DFT results

Formula  measured  Theory  Remark  Result
4H SiC(11$\bar{2}$0) on a ZnO(10$\bar{1}$0) substrate  -  r2SCAN+rVV10 with HSE06 band edges  -  valence band step from ZnO to SiC 1.82 eV; conduction band step from ZnO to SiC 2.44 eV
KBr(110) on a Si(110) substrate, fit 2  -  r2SCAN+rVV10 with HSE06 band edges  -  valence band step from Si to KBr -3.21 eV; conduction band step from Si to KBr 1.19 eV
Bi$_{2}$Sn$_{2}$O$_{7}$(110) on an InGaAs$_{2}$(100) [zincblende (110)] substrate  -  r2SCAN+rVV10 with HSE06 band edges  -  valence band step from InGaAs$_{2}$ to Bi$_{2}$Sn$_{2}$O$_{7}$ -1.45 eV; conduction band step from InGaAs$_{2}$ to Bi$_{2}$Sn$_{2}$O$_{7}$ 1.50 eV
AlP(110) on a Si(111) substrate, fit 3  the interface of AlP with Si: valence band offset = 1.35 eV (Si's edge is the higher)  r2SCAN+rVV10 with HSE06 band edges  -  valence band step from Si to AlP -1.31 eV; conduction band step from Si to AlP -0.157 eV
AgBr(110) on a TaON(111) substrate  -  r2SCAN+rVV10 with HSE06 band edges  -  valence band step from TaON to AgBr 0.996 eV; conduction band step from TaON to AgBr -0.137 eV
Fd-3m ZnGa2O4(110) on Fd-3m Mg2GeO4(110)  -  r2SCAN+rVV10 with HSE06 band edges  -  valence band step from Mg$_{2}$GeO$_{4}$ to ZnGa$_{2}$O$_{4}$ 0.601 eV; conduction band step from Mg$_{2}$GeO$_{4}$ to ZnGa$_{2}$O$_{4}$ -0.229 eV
P21/c Ba2Bi2O5(100) on Pmn21 Cu2MgSiS4(010)  -  r2SCAN+rVV10 with HSE06 band edges  -  valence band step from Cu$_{2}$MgSiS$_{4}$ to Ba$_{2}$Bi$_{2}$O$_{5}$ -1.95 eV; conduction band step from Cu$_{2}$MgSiS$_{4}$ to Ba$_{2}$Bi$_{2}$O$_{5}$ -2.33 eV
F-43m GaAs(110) on Pnma Bi2S3(100)  -  r2SCAN+rVV10 with HSE06 band edges  -  valence band step from Bi$_{2}$S$_{3}$ to GaAs 1.55 eV; conduction band step from Bi$_{2}$S$_{3}$ to GaAs 1.23 eV
F-43m GaP(110) on R-3m Ba3P2O8(0001)  -  r2SCAN+rVV10 with HSE06 band edges  -  valence band step from Ba$_{3}$P$_{2}$O$_{8}$ to GaP -0.120 eV; conduction band step from Ba$_{3}$P$_{2}$O$_{8}$ to GaP -4.97 eV
RbLuSe$_{2}$(11$\bar{2}$0) on a NaHF$_{2}$(11$\bar{2}$0) substrate, fit 2  -  r2SCAN+rVV10 with HSE06 band edges  -  valence band step from NaHF$_{2}$ to RbLuSe$_{2}$ 5.59 eV; conduction band step from NaHF$_{2}$ to RbLuSe$_{2}$ -1.17 eV
Fm-3m KCl(100) on Fd-3m ZnAl2S4(100)  -  r2SCAN+rVV10 with HSE06 band edges  -  valence band step from ZnAl$_{2}$S$_{4}$ to KCl -0.788 eV; conduction band step from ZnAl$_{2}$S$_{4}$ to KCl 2.39 eV
P63/m Si3N4(0001) on Fm-3m Xe(111), fit 2  -  r2SCAN+rVV10 with HSE06 band edges  -  valence band step from Xe to Si$_{3}$N$_{4}$ 2.34 eV; conduction band step from Xe to Si$_{3}$N$_{4}$ 1.16 eV
MgSe$_{2}$(110) on a SrO(100) substrate  -  r2SCAN+rVV10 with HSE06 band edges  -  valence band step from SrO to MgSe$_{2}$ 0.764 eV; conduction band step from SrO to MgSe$_{2}$ -1.34 eV
cubic SrZrO$_{3}$(100) on a CuScO$_{2}$(11$\bar{2}$0) substrate  -  r2SCAN+rVV10 with HSE06 band edges  -  valence band step from CuScO$_{2}$ to SrZrO$_{3}$ -1.21 eV; conduction band step from CuScO$_{2}$ to SrZrO$_{3}$ -0.0138 eV
Cu$_{2}$ZnSnSe$_{4}$(100) on a SrTiO$_{3}$(100) substrate  -  r2SCAN+rVV10 with HSE06 band edges  -  valence band step from SrTiO$_{3}$ to Cu$_{2}$ZnSnSe$_{4}$ 1.12 eV; conduction band step from SrTiO$_{3}$ to Cu$_{2}$ZnSnSe$_{4}$ -1.45 eV
P-62m SrP(10-10) on I-42d CuInS2(101)  -  r2SCAN+rVV10 with HSE06 band edges  -  valence band step from CuInS$_{2}$ to SrP 0.341 eV; conduction band step from CuInS$_{2}$ to SrP 0.289 eV
CdGeAs$_{2}$(101) on a WSe$_{2}$(0001) substrate  -  r2SCAN+rVV10 with HSE06 band edges  -  valence band step from WSe$_{2}$ to CdGeAs$_{2}$ 0.358 eV; conduction band step from WSe$_{2}$ to CdGeAs$_{2}$ -0.604 eV
Ag$_{3}$PSe$_{4}$(010) on an Ac$_{2}$O$_{3}$(0001) substrate  -  r2SCAN+rVV10 with HSE06 band edges  -  valence band step from Ac$_{2}$O$_{3}$ to Ag$_{3}$PSe$_{4}$ 0.559 eV; conduction band step from Ac$_{2}$O$_{3}$ to Ag$_{3}$PSe$_{4}$ -2.99 eV
ScPdSb(110) on a SnO$_{2}$(110) substrate  -  r2SCAN+rVV10 with HSE06 band edges  -  valence band step from SnO$_{2}$ to ScPdSb 3.62 eV; conduction band step from SnO$_{2}$ to ScPdSb 1.17 eV
ZrGeO$_{4}$(001) on a BaTe(100) substrate  -  r2SCAN+rVV10 with HSE06 band edges  -  valence band step from BaTe to ZrGeO$_{4}$ -3.39 eV; conduction band step from BaTe to ZrGeO$_{4}$ 0.392 eV
P-4m2 CdZnTe2(100) [zincblende (110)] on Pm-3m LaAlO3(110)  -  r2SCAN+rVV10 with HSE06 band edges  -  valence band step from LaAlO$_{3}$ to CdZnTe$_{2}$ 2.66 eV; conduction band step from LaAlO$_{3}$ to CdZnTe$_{2}$ -0.675 eV
InTaO$_{4}$(010) on a CuInSe$_{2}$(101) substrate, fit 2  -  r2SCAN+rVV10 with HSE06 band edges  -  valence band step from CuInSe$_{2}$ to InTaO$_{4}$ -2.22 eV; conduction band step from CuInSe$_{2}$ to InTaO$_{4}$ 2.40 eV
Y$_{2}$Si$_{2}$O$_{7}$(110) on a Ge(100) substrate, fit 2  -  r2SCAN+rVV10 with HSE06 band edges  -  valence band step from Ge to Y$_{2}$Si$_{2}$O$_{7}$ -4.45 eV; conduction band step from Ge to Y$_{2}$Si$_{2}$O$_{7}$ 1.50 eV
ZnGa$_{2}$S$_{4}$(100) on a TaON(100) substrate  -  r2SCAN+rVV10 with HSE06 band edges  -  valence band step from TaON to ZnGa$_{2}$S$_{4}$ 0.742 eV; conduction band step from TaON to ZnGa$_{2}$S$_{4}$ 1.24 eV
SrCaSi(100) on a SiC$_{2}$N$_{4}$(100) substrate, fit 2  -  r2SCAN+rVV10 with HSE06 band edges  -  valence band step from SiC$_{2}$N$_{4}$ to SrCaSi 3.34 eV; conduction band step from SiC$_{2}$N$_{4}$ to SrCaSi -1.38 eV
orthorhombic Ag2BaSnSe4 (010)/cubic GaAs (111)B heterojunction  -  r2SCAN+rVV10 with HSE06 band edges  -  valence band step from GaAs to Ag$_{2}$BaSnSe$_{4}$ 0.841 eV; conduction band step from GaAs to Ag$_{2}$BaSnSe$_{4}$ 0.408 eV
Ba$_{3}$P$_{4}$(010) on a La$_{2}$SiO$_{5}$(10$\bar{1}$) substrate  -  r2SCAN+rVV10 with HSE06 band edges  -  valence band step from La$_{2}$SiO$_{5}$ to Ba$_{3}$P$_{4}$ 3.19 eV; conduction band step from La$_{2}$SiO$_{5}$ to Ba$_{3}$P$_{4}$ -1.98 eV
RbHoSe$_{2}$(0001) on a MgB$_{4}$(100) substrate, fit 2  -  r2SCAN+rVV10 with HSE06 band edges  4f levels left out  valence band step from MgB$_{4}$ to RbHoSe$_{2}$ -1.30 eV; conduction band step from MgB$_{4}$ to RbHoSe$_{2}$ 0.593 eV
R-3c Fe2O3(0001) on F-43m InP(111)B  -  r2SCAN+rVV10 with HSE06 band edges  -  valence band step from InP to Fe$_{2}$O$_{3}$ -1.23 eV; conduction band step from InP to Fe$_{2}$O$_{3}$ 0.833 eV
La$_{3}$TaO$_{7}$(100) on a CaO(100) substrate  -  r2SCAN+rVV10 with HSE06 band edges  -  valence band step from CaO to La$_{3}$TaO$_{7}$ 0.0660 eV; conduction band step from CaO to La$_{3}$TaO$_{7}$ -0.318 eV
RbF(100) on a Rb$_{2}$Se(110) substrate  -  r2SCAN+rVV10 with HSE06 band edges  -  valence band step from Rb$_{2}$Se to RbF -3.90 eV; conduction band step from Rb$_{2}$Se to RbF 1.21 eV
DyNiSb(110) on a GeSe(100) substrate, fit 2  -  r2SCAN+rVV10 with HSE06 band edges  4f levels left out  valence band step from GeSe to DyNiSb 0.704 eV; conduction band step from GeSe to DyNiSb -0.196 eV